WCl5* + AlH3* → AlH3Cl* + WCl4* on W(110)
functional: harmonic transition-state theory on optB88-vdW//rev-vdW-DF2
remark: the same calculation in rev-vdW-DF2 missed its lab check on barriers; close to its periodic image, so may depend on the cell's size; only an estimate, as no saddle converged
log10 of the forward rate constant in s⁻¹ at 200 °C, per site at unit coverages: 11.0
log10 of the forward rate constant in s⁻¹ at 300 °C, per site at unit coverages: 11.2
log10 of the forward rate constant in s⁻¹ at 400 °C, per site at unit coverages: 11.3
log₁₀(k_−1/s⁻¹), reverse step, per site with θ = 1 for each reacting adsorbate, T = 300 °C: 4.0

HfZrO4 (space group Pc), La on Hf's site next to interstitial H, polar orthorhombic phase, Hf and Zr in alternate (001) planes, charge -1, spin 1/2, about C1 symmetry, nucleus: Zr with 7 O at 2.03 to 2.30 Å, 3.53 Å from the atom with the most spin
functional: PBEsol on HSE06 geometries
remark: this charge is never the stable one
spin-up minus spin-down electron count in the atom's Voronoi cell: 0.009 electrons

the reaction N2H4* → 2 NH2* on Mo(321) precovered with 3.0 (CH3)3CN per nm², 1.67 nm² cell
functional: rev-vdW-DF2
remark: this method missed its lab check on clean surfaces' barriers; the layer has a lower arrangement that the search missed; the layer rearranges into a higher form than its reference, and a lower one may exist; the search may have missed a lower arrangement of the layer; any barrier to entering the layer is left out
TS energy vs. gas-phase reactant: -1.39 eV

(10-10) face of AlN with one F adsorbed on each topmost Al site and one H on each topmost N site, etch step *Al + *NH2 + HF(g) → *Al-F + NH3(g) (HF turning NH2 into NH3; once the site has reacted with 1 HF), 0.93 nm² cell
functional: rev-vdW-DF2//r²SCAN+rVV10
remark: not checked against measurements; a higher saddle may lie on the way; the saddle covers only a later part of the step; the saddle covers only part of the step
reverse barrier height measured from the adsorbed product state: 1.61 eV

GaN(10-10), with one OH on each top Ga and one H on each top N, recoil ejection of NH from the surface, kick along the outward normal to the group NH as a whole, which has 3 N-Ga bonds to the surface and whose N lies 2.22 Å below the highest atom, 0.99 nm² cell at 0 K
functional: r²SCAN molecular dynamics
remark: not checked against measurements; the threshold for a recoil of one of its atoms alone could be quite different
min. recoil energy required for ejection: 8.20 eV
threshold recoil energy normalized to the frozen-atom removal energy: 1.25

ordered AlSb0.125As0.875 (space group F-43m), Ta atom occupying an Al lattice site, an ordered alloy, on the 16e site with 4 As neighbours at a mean 2.48 Å
functional: DFT-r2SCAN
remark: the spin is unsure
unpaired electron count at charge +2: 0.0
unpaired electron count at charge +1: 1
unpaired electron count at charge 0: 2
local magnetic moment on the Ta atom in charge state +1, within its PAW sphere: 0.68 μB
local magnetic moment on the Ta atom in charge state 0, within its PAW sphere: 1.23 μB

formation of [In(C2O4)(H2O)4]⁺(aq) from [In(C2HO4)(H2O)5]²⁺(aq) with release of H⁺ and H2O into solution, ligand, in any protonation state: oxalate
functional: ωB97M-V/SMD//B3LYP-D4 with no outer waters and a literature proton hydration energy
remark: this method missed its lab check; the method's mean absolute error on like measurements is 4.1 log units
pKa (25 °C): -7.1
standard-state reaction Gibbs free energy (25 °C): -40.8 kJ mol⁻¹

amorphous indium-zinc oxide (5:1 In:Zn), O atom (bonded to 4 In; 3.89 Å from the defect) at an O vacancy holding two H (charge 0; as two H on metals; the missing O was bonded to 3 In; nearest metals In at 1.8 Å, In at 2.3 Å, In at 2.4 Å, In at 3.1 Å and In at 3.3 Å)
functional: HSE06 on r²SCAN geometries
remark: such values missed their lab check; a learned potential made the glass
nuclear quadrupole coupling constant C_Q of ¹⁷O: 2.54 MHz